Simulation summary

orthorhombic PtNO2F6 [Cmmm, orthorhombic]
functional: r2SCAN+D3(BJ)
lowest optical phonon at the zone centre (negative if imaginary): -318.5 cm⁻¹

monoclinic Ac4Se3STe2 [Cm, monoclinic]
functional: r2SCAN
volume: 35.5 Å³/atom

triclinic MnAl2S2Se2 [P1, triclinic]
functional: SevenNet-l3i5 (machine-learned potential)
remark: without LO-TO splitting
highest zone-center phonon frequency: 409 cm-1

hexagonal Pd3Ir3GeSi2 [P-6, hexagonal]
functional: PBEsol
formation energy: -0.48 eV/atom

rhombohedral BiCu2Sn4 [R-3m, rhombohedral]
functional: HSE06
formation energy: 0.08 eV/atom

rhombohedral K3AuC4N4 [R3c, rhombohedral]
functional: evGW@r2SCAN
theoretical band gap: 7.89 eV

cubic K6OSI2 [Fm-3m, cubic]
functional: SCAN+rVV10
formation energy: -1.48 eV/atom

trigonal LuMn2O6 [P-31m, trigonal]
functional: HSE06
volume: 10.9 Å³/atom

rhombohedral Au2SnSb [R-3m, rhombohedral]
functional: HSE06
lowest optical phonon at the zone centre (negative if imaginary): 79.69 cm⁻¹

Ba3HfSn2O9 [P-3m1]
functional: PBEsol
static dielectric constant: 24.8

tetragonal BeZnSe2 [P-4m2, tetragonal]
functional: HSE06
theoretical smallest direct gap: 3.534 eV

MoWPt10 [C2/m]
functional: EAM (force field)
shear modulus (Hill average): 47.00 GPa
Young's modulus (Hill average): 132.2 GPa
highest zone-centre vibration of the computed cell: 173.5 cm⁻¹
energy of mixing from WPt5 and MoPt5 in the Cmmm structure: -0.524 meV/atom
Poisson's ratio (Hill average): 0.407
longitudinal speed of sound in a polycrystal: 3.863 km/s

tetragonal V2Co [I4/mcm, tetragonal]
functional: PET-OMat-S (machine-learned potential)
volume: 12.7 Å³/atom

cubic Pb2AlTaO6 [Fm-3m, cubic]
functional: LDA
formation energy: -2.54 eV/atom

tetragonal Co2Ni4In2BC [I4/mmm, tetragonal]
functional: r2SCAN+rVV10
density of states within about 0.2 eV of the Fermi level: 0.376 states/eV per atom
spin polarisation near the Fermi level: -3.17 %
largest spin moment on one atom: 1.160 μB

trigonal AgScMnCl6 [P312, trigonal]
functional: r2SCAN+rVV10
formation energy: -1.83 eV/atom

tetragonal SrPd2SiAs [I4mm, tetragonal]
functional: PBEsol
lowest optical phonon at the zone centre (negative if imaginary): 79.58 cm⁻¹

Hg6S2Te3Se [P1]
functional: PBEsol
bulk modulus: 48 GPa

tetragonal Ag2WS4 [I-42m, tetragonal]
functional: rVV10
volume: 24.7 Å³/atom

tetragonal CsK3S2 [P-4m2, tetragonal]
functional: HSE06
lattice constant a: 5.403 Å
lattice constant c: 7.644 Å
density: 2.339 g/cm³
mean distance to the nearest neighbour: 3.288 Å

cubic AlN [Fm-3m, cubic], at 15 GPa
functional: r2SCANh
theoretical band gap: 6.64 eV
experimental value: AlN (2H, P63mc) at ambient pressure: band gap = 6.2 eV (direct)

rhombohedral V4Mo [R-3m, rhombohedral]
functional: PET-OMAD-S (machine-learned potential)
bulk modulus: 181 GPa

monoclinic W4Si3Ge [C2/m, monoclinic]
functional: LDA
remark: doubtful: it includes the strain energy of another functional's geometry
formation energy: 0.05 eV/atom

rhombohedral In5PAsSb3 [R3m, rhombohedral]
functional: PBEsol
volume: 31.4 Å³/atom